HgTlKSe2 [Pccm] was studied in r2SCAN+rVV10 shifted to the HSE06 gap, where its refractive index at long wavelengths equals 2.12, its electronic permittivity equals 4.50, its refractive index at 589 nm equals 2.28, its birefringence at long wavelengths equals 0.115, its birefringence at 589 nm equals 0.111 and its onset of direct absorption at 1 per μm equals 2.65 eV. Within r2SCAN+rVV10 shifted to the HSE06 gap, Bi3CeTl4S8 [R-3m] is found to have a refractive index at long wavelengths of 3.18, an electronic permittivity of 10.1, a refractive index at 589 nm of 3.46, a birefringence at long wavelengths of 0.009, a birefringence at 589 nm of 0.110 and an onset of direct absorption at 1 per μm of 1.15 eV. C13H13N3OS [P21] was studied in r2SCAN+rVV10 shifted to the HSE06 gap, where its refractive index at long wavelengths equals 2.00, its electronic permittivity equals 4.00, its refractive index at 589 nm equals 2.18, its birefringence at long wavelengths equals 0.164, its birefringence at 589 nm equals 0.203 and its Abbe number equals 5.0. Within r2SCAN+rVV10 shifted to the HSE06 gap, Ga2InAgBr8 [P-3] is found to have a refractive index at long wavelengths of 1.98, an electronic permittivity of 3.93, a refractive index at 589 nm of 2.04, a birefringence at long wavelengths of 0.010, a birefringence at 589 nm of 0.013 and a Abbe number of 23. Within r2SCAN+rVV10 shifted to the HSE06 gap, C22H32Na2O16 [P-1] is found to have a refractive index at long wavelengths of 1.67, an electronic permittivity of 2.78, a refractive index at 589 nm of 1.70, a birefringence at long wavelengths of 0.190, a birefringence at 589 nm of 0.213 and a Abbe number of 24. C8H12N8O5 [P-1] was studied in r2SCAN+rVV10 shifted to the HSE06 gap, where its refractive index at long wavelengths equals 1.76, its electronic permittivity equals 3.09, its refractive index at 589 nm equals 1.80, its birefringence at long wavelengths equals 0.461, its birefringence at 589 nm equals 0.512 and its Abbe number equals 24. YRbSi2O6 [C2/c] was studied in r2SCAN shifted to the HSE06 gap, where its refractive index at long wavelengths equals 1.67, its electronic permittivity equals 2.80, its refractive index at 589 nm equals 1.69, its birefringence at long wavelengths equals 0.039, its birefringence at 589 nm equals 0.041 and its Abbe number equals 67. Within r2SCAN+rVV10 shifted to the HSE06 gap, C22H18Cu4I4N4S2 [P-1] is found to have a refractive index at long wavelengths of 2.02, an electronic permittivity of 4.07, a refractive index at 589 nm of 2.14, a birefringence at long wavelengths of 0.403, a birefringence at 589 nm of 0.528 and an onset of direct absorption at 1 per μm of 2.47 eV. CuCs3TeS9 [Cmce] was studied in r2SCAN+rVV10 shifted to the HSE06 gap, where its refractive index at long wavelengths equals 2.20, its electronic permittivity equals 4.83, its refractive index at 589 nm equals 2.36, its birefringence at long wavelengths equals 0.306, its birefringence at 589 nm equals 0.381 and its onset of direct absorption at 1 per μm equals 2.48 eV. TaGdBa2O6 [C2/m] was studied in r2SCAN shifted to the HSE06 gap, where its refractive index at long wavelengths equals 2.02, its electronic permittivity equals 4.06, its refractive index at 589 nm equals 2.05, its birefringence at long wavelengths equals 0.011, its birefringence at 589 nm equals 0.012 and its Abbe number equals 37. MoW2Te4Se2 [P3m1] was studied in r2SCAN shifted to the HSE06 gap + spin-orbit coupling, where its refractive index at long wavelengths equals 3.72, its electronic permittivity equals 13.8, its refractive index at 589 nm equals 4.24, its birefringence at long wavelengths equals 0.828, its birefringence at 589 nm equals 0.986 and its onset of direct absorption at 1 per μm equals 1.21 eV. Within r2SCAN shifted to the HSE06 gap, BaCuCrS3 [P21/m] is found to have a refractive index at long wavelengths of 2.71, an electronic permittivity of 7.34, a refractive index at 589 nm of 3.13, a birefringence at long wavelengths of 0.211, a birefringence at 589 nm of 0.472 and an onset of direct absorption at 1 per μm of 1.59 eV.